formula  symmetry  method  calculated direct band gap [eV]  calculated band gap including spin-orbit coupling [eV]
K2TiGeS5  Cmc21  HSE  2.00  2.00